DFT results

crystal & symmetry & system & theory & remark & result \\
\hline
amorphous Ga-Zn oxide (Ga:Zn = 5:1) & - & Ga atom (bonded to 4 O; 3.48 Å from the defect) at interstitial H (charge -1; as H on metal; nearest metals Ga at 1.5 Å, Ga at 1.8 Å, Ga at 3.0 Å, Ga at 3.1 Å and Ga at 3.2 Å) & r²SCAN & such values missed their lab check; a learned potential made the glass; usually not the lowest form at this charge & quadrupole coupling C_Q of ⁷¹Ga 13.7 MHz; field-gradient asymmetry η 0.49 \\
borophosphosilicate glass with three B and two P to 14 Si (modelled as Si28B6P4O75) & - & reaction Si-O + H2O → Si-OH + H-O of one molecule with one Si-O bond, at one 1.64 Å bond picked as typical, with the attacked Si bonded to 4 O, and the leaving O to 2 Si at an angle of 128° to the bond, before the molecule comes & r²SCAN+rVV10 & the glass is a bond-switching model & Bader charge of the attacked Si 3.28 e; Bader charge of the leaving O -1.63 e \\
the gas-phase dissociative ionization e⁻ + AsCl2 → AsCl⁺ + Cl + 2 e⁻ & - & - & ωB97M-V//ωB97X-D3(BJ) & not checked against measurements & thermochemical threshold energy at 0 K 12.05 eV \\
reaction W(C6H6)2* → W(cyclo[CCHCHCHCHCH])(C6H6)* + H* on Si-terminated tetragonal WSi2(112) & - & - & harmonic transition-state theory on rev-vdW-DF2 & this method missed its lab check on barriers; the barrier may be too low, as DFT didn't follow the whole path; the barrier may be far too high, as the path may not begin at the reactant's lowest pose; no saddle, as the path falls straight to the products & log10 of the forward rate constant in s⁻¹ (200 °C) 9.3; log10 of the forward rate constant in s⁻¹ (300 °C) 9.9; log10 of the forward rate constant in s⁻¹ (400 °C) 10.3; log10 of the backward rate constant in s⁻¹ (300 °C, per site at unit coverages) -10.8; log10 of the reaction probability per collision from the gas (300 °C) 0.0 \\
α-Al2O3 & R-3c & C on O's site next to Ge on Al's site, charge -1, C1 symmetry, local vibrational mode: the 2nd highest of 2 & r²SCAN & its lab check passed, but had no case like this & harmonic wavenumber 955 cm-1; harmonic wavenumber (¹³C in place of ¹²C at the defect's C) 927 cm-1 \\
Hf0.5Zr0.5O2:Ce (Pca2₁, Ce on 12.5% of cation sites) & - & single-domain (001) epitaxial film at 0% in-plane biaxial strain, single Hf14Zr14Ce4O64 SQS, 1 ∥ long axis, 3 ∥ polarization defined relative to the fluorite phase & LDA & not checked against measurements & elastic constant C44 84 GPa; elastic constant C55 85 GPa; elastic constant C66 119 GPa \\
In-Ga-O in the amorphous phase (In:Ga at. ratio 3:1) & - & O atom (bonded to 3 In; 2.79 Å from the defect) at an O vacancy holding two H (charge +2; as one H on metal and a hydroxyl; the missing O was bonded to 2 In and 2 Ga; nearest metals Ga at 2.0 Å, In at 2.2 Å, Ga at 2.2 Å, In at 2.7 Å and Ga at 3.4 Å) & LAK on r²SCAN geometries & such values missed their lab check; a learned potential made the glass & quadrupole coupling C_Q of ¹⁷O 4.85 MHz \\
(111) fcc Cu / (110) C11b MoSi2 heterojunction & - & ordered bottom → top, 3:1 lateral supercell, strained ≤1.7%, close-packed directions in parallel & r²SCAN + Landauer transport & this method missed its lab check on sharp joins of pure metals; an idealized interface; sensitive to the cell, as the crystal has few channels & specific resistance 14.8 fΩ m²; mean electron reflection probability (incident from the lower Cu) 95.4 %; mean electron reflection probability (incident from the upper MoSi2) 55.3 %; Landauer conductance per area 0.05090 ×10¹⁵ S/m² \\
Cl-terminated Si0.5Ge0.5(100)-(2×1) surface with one Cl per dimer atom & - & etch step (*Ge)(*GeCl)(*Si)SiCl + HCl(g) → (*GeCl)(*Si)SiCl2 + *GeH (HCl breaking the Si-Ge back bond), 1.22 nm² surface cell & r²SCAN+rVV10 & one random arrangement of the alloy & Si-Cl distance at the transition state (a bond that the reaction forms) 2.81 Å; Ge-H distance at the transition state (a bond that the reaction forms) 1.76 Å; Cl-H distance at the transition state (a bond that the reaction breaks) 1.83 Å; Si-Ge distance at the transition state (a bond that the reaction breaks) 2.78 Å; lower bound on the transition state's imaginary frequency 476 cm-1 \\
an O vacancy near the interface of amorphous SiO2 on amorphous InGaZnO4 (model 2) & - & 0.5 Å into the amorphous SiO2 from interface 2 & r²SCAN & one site in one model; shallow levels aren't counted; includes a wider rearrangement of the stack & stable charge across the gap of amorphous InGaZnO4 2 e \\
bcc Mo Σ5 (210)[001] symmetrical tilt grain boundary with Ge impurity & - & one impurity atom per 0.89 nm² & RPBE & only its sign in r2SCAN was checked against measurements & Rice-Wang change in the work of separation per solute atom (negative if embrittling) (solute left where the cleavage finds it) -1.17 eV \\
bare W(110) & - & ordered monolayer of the sulfonic acid C12H26O3S (R-SO3H → RSO3* + ½ H2, R = dodecyl), 4.04 molecules per nm², 2 per cell & rev-vdW-DF2 & not checked against measurements & reaction energy per molecule (from the uncoated surface and the gas, negative if favourable) -3.36 eV; reaction energy per area (from the uncoated surface and the gas, negative if favourable) -13.6 eV/nm²; work function of the uncoated surface 5.07 eV \\
amorphous SiO_x (x = 1.75) in a supercell of composition Si40O70 & - & reaction Si-O + HF → Si-F + H-O of one molecule with one Si-O bond, attack on Si bonded to 3 O and 1 Si, at one 1.65 Å bond chosen for a low-energy TS, the leaving O linking 2 Si at 135° & transition-state theory on r²SCAN+rVV10 & not checked against measurements; the glass is a bond-switching model; no tunnelling or back reaction & log10 of the prefactor in s⁻¹ (including the zero-point term, 900 °C) 12.7 \\
rearranged fluorinated wurtzite ZnO(10-10) with surface F, after 1.5 O/nm² are each replaced by 2 F & - & reaction O(surface) + F2(g) → 2 F(surface) + 1/2 O2(g), 1.34 nm² surface cell & rev-vdW-DF2//r²SCAN+rVV10 & not checked against measurements; a rebuilt layer, which a real surface needn't reach & mean reaction energy (from zero up to this coverage) -4.28 eV \\
the gas-phase ligand exchange Cu(Me-amd) + SiH3N(CH3)2 → Cu(N(CH3)2) + SiH3N(C(CH3)(NCH3))(CH3) & - & Me-amd: N,N'-dimethylacetamidinate & ωB97M-V//ωB97X-D3(BJ) & - & Eckart tunneling factor at the highest transition state (100 °C) 1; Eckart tunneling factor at the highest transition state (200 °C) 1; Eckart tunneling factor at the highest transition state (300 °C) 1; Eckart tunneling factor at the highest transition state (400 °C) 1 \\
Nb at the Mo(110)/TiN(001) coincidence interface & - & 1 solute per 0.84 nm², 12:10 surface unit cell match, twist angle 26.2°, TiN strain -1.9% and -4.1% & RPBE & the same calculation in r2SCAN missed its lab check; an idealized interface, with no sites tried inside the TiN; the fracture surfaces are metastable & Rice-Wang change in the work of separation per solute atom (negative if embrittling) (solute on the Mo fracture surface) 0.03 eV \\
RP-phase Sr3Ti2O7 co-doped with 1 La and 1 Na at the Sr site per 2 f.u. & - & lowest arrangement found, stress-free, space group P1, the ideal Ruddlesden-Popper cell's axes a ≤ b & LDA & not checked against measurements; the cell is polar, so this may be a frozen ferroelectric's response; includes local shifts around the defects & ionic polarization from formal charges 6.9 μC/cm² \\
β-Si3N4 & - & (H_{i} + P_{Si}) complex, in the q = 0 charge state & r²SCAN & such values missed their lab check & initial-state Si 2p binding-energy shift from the perfect crystal (one atom 3.2 Å from the defect's centre) -0.29 eV; initial-state Si 2p binding-energy shift from the perfect crystal (one atom 3.3 Å from the defect's centre) -0.30 eV; initial-state N 1s binding-energy shift from the perfect crystal (one atom 3.3 Å from the defect's centre, the lower in value of 2 sorts there) -0.02 eV; initial-state N 1s binding-energy shift from the perfect crystal (one atom 3.3 Å from the defect's centre, the higher in value of 2 sorts there) 0.09 eV \\
clean (100)-oriented TiN surface & - & WCl5 adsorbed on a full inhibitor layer of butanethiol (bound by BuSH → C4H9S* + ½ H2; 5.6 per nm²), 1.78 nm² supercell & r²SCAN+rVV10 & the reference layer relaxed to a lower form & shortest distance from the molecule's Cl to an inhibitor's H 2.85 Å; height of the precursor's W above the undisturbed layer's top heavy atom 3.6 Å; net Bader charge of the adsorbed molecule -0.34 e \\
Co-substituted Σ5 (310)[001] STGB (Ru site) of CsCl-type RuAl & - & 1.18 solutes per nm² of boundary & r²SCAN + Landauer transport & this method missed its lab check on pure metals' clean boundaries; what a magnetic solute adds depends strongly on the functional; may not be converged & specific resistance added to the clean boundary's -0.21 fΩ m²; specific resistance 2.19 fΩ m²; mean electron reflection probability 74.1 %; Landauer conductance per area 0.3388 ×10¹⁵ S/m² \\
TaN & P-62m & F migration by the interstitial mechanism, on the way F takes a site of N and pushes that atom out & RPBE on rescaled r²SCAN geometries & not checked against measurements; a lower path may have been missed & migration barrier for diffusion in three dimensions (without zero-point energy) 4.07 eV; migration barrier for diffusion in three dimensions (with zero-point energy from r2SCAN) 4.06 eV \\
CaNiIn2 & Cmcm & r2SCAN-relaxed structure, a < c < b & r²SCAN + spin-orbit coupling & - & ballistic conductance per area (across the (001) plane) 0.576 ×10¹⁵ S/m²; ballistic conductance per area (across the (100) plane) 0.517 ×10¹⁵ S/m²; ballistic conductance per area (across the (010) plane) 0.367 ×10¹⁵ S/m²; ballistic conductance per area (across the (110) plane) 0.505 ×10¹⁵ S/m²; ballistic conductance per area (across the (101) plane) 0.532 ×10¹⁵ S/m²; ballistic conductance per area (across the (011) plane) 0.537 ×10¹⁵ S/m² \\
1T-HfS2 & P-3m1 & interstitial Cu & DD-RSH-CAM & this charge state isn't settled & distance from the Cu atom to its nearest neighbour, S (charge +1) 2.26 Å; distance from the Cu atom to its nearest neighbour, S (charge 0) 2.27 Å \\
tetragonal Hf0.5Zr0.5O2 (P42/nmc) & - & εxx = εyy = -2% referred to the polar phase's (111) plane, this phase's own lowest-energy orientation, one SQS realization, Hf16Zr16O64 & r²SCAN+rVV10 & not checked against measurements; the tetragonal cell is distorted, and is tetragonal only on average & mean optical permittivity 4.79 \\
(11-20)-cut slab of B4 (wurtzite, P63mc) GaN with 5 cationic layers and vacuum on both sides & - & clean surface & HSE06 on r²SCAN+rVV10 geometries & this method missed its lab check; the k-mesh can miss a band edge & ionisation energy (from the bulk band edge, mean of both faces) 6.59 eV \\
dissociation of adsorbed Ti(CH3CH(CH3)O)3 into adsorbed Ti(CH3CH(CH3)O)2 and CH3CH(CH3)O on Al-terminated Al3Ti(110) & - & - & harmonic transition-state theory on optB88-vdW//rev-vdW-DF2 & the same calculation in rev-vdW-DF2 missed its lab check on barriers & log10 of the forward rate constant in s⁻¹ (200 °C) 2.5; log10 of the forward rate constant in s⁻¹ (300 °C) 4.2; log10 of the forward rate constant in s⁻¹ (400 °C) 5.4; log10 of the backward rate constant in s⁻¹ (300 °C, per site at unit coverages) 8.4 \\
SiBr3N(CH3)2 adsorbate on the silicon-terminated (112) face of tetragonal-phase MoSi2 & - & - & detailed balance with unit sticking on optB88-vdW//rev-vdW-DF2 & the same calculation in rev-vdW-DF2 missed its lab check on binding energies & log10 of the desorption rate constant in s⁻¹ (200 °C) 7.9; log10 of the desorption rate constant in s⁻¹ (300 °C) 9.7; log10 of the desorption rate constant in s⁻¹ (400 °C) 11.0 \\
anatase TiO2 & - & (001) film at -2% biaxial strain, space group I41/amd & LDA & not checked against measurements & strain energy relative to the stress-free cell 24.1 meV per formula unit; mean in-plane stress (positive if tensile) -5.7 GPa \\
strontium-doped tetragonal ZrO2 (space group P42/nmc) with Sr on 6.25% of its cation sites and compensating vacancies on 3.12% of its O sites & - & εxx = εyy = 0% referred to the polar phase's (111) plane, this phase's own lowest-energy orientation, one SQS realization, Zr30Sr2O62 & LDA & the same calculation in r2SCAN+rVV10 missed its lab check & mean static permittivity (at fixed strain) 36.3; static permittivity normal to the film (at fixed strain, with its fourfold axis at about 55° to the film's normal) 31.9; lowest principal static permittivity (at fixed strain) 24.7; middle principal static permittivity (at fixed strain) 40.4; highest principal static permittivity (at fixed strain) 43.9 \\
clean (0001) surface of ruthenium & - & reaction Ru(chd)(CO)3 → Ru(chd)(CO)2* + CO* (Ru(chd)(CO)3 = tricarbonyl(1,3-cyclohexadiene)ruthenium) at a full inhibitor layer of butanethiol (bound by BuSH → C4H9S* + ½ H2; 5.7 per nm²), less one molecule per cell,, 1.57 nm² supercell & rev-vdW-DF2//r²SCAN+rVV10 & not checked against measurements; other bonds change too; the inhibitors move aside, over an unknown barrier; the top may be a constrained point on the way into the layer & transition-state energy (relative to the separated reactants) 1.29 eV; shift of the transition-state energy by the inhibitor (inhibited less uninhibited surface, each at its best site) 4.73 eV \\
the aqueous cleavage of the Si-N bond of Si(OH)3-N(SiH3)2 (a cluster model of silicon nitride) by NH2O⁻ & - & 3 further explicit waters, etchant at 1 mol/L, associative path & ωB97M-V/SMD//B3LYP-D4 & this method missed its lab check & Gibbs energy of the reactant complex relative to the separated reactants (25 °C) -29.4 kJ/mol; Gibbs energy of the first transition state relative to the separated reactants (Si-O forms, 25 °C) 11.4 kJ/mol; Gibbs energy of the intermediate relative to the separated reactants (adduct, 25 °C) -9.5 kJ/mol; Gibbs energy of the second transition state relative to the separated reactants (Si-N breaks, 25 °C) 41.3 kJ/mol; Gibbs energy of the product complex relative to the separated reactants (25 °C) -39.1 kJ/mol \\
second transition state in the aqueous cleavage of the Si-Si bond of SiH2-SiH2 in the ring SiH2(SiH2)3 (a cluster model of amorphous silicon) by water & - & 3 further explicit waters, in pure water, direct path with no adduct; at this point: 2 H transfers & ωB97M-V/SMD//B3LYP-D4 & - & intrinsic atomic orbital charge on the central Si 0.85 e; intrinsic atomic orbital charge on the leaving Si -0.32 e \\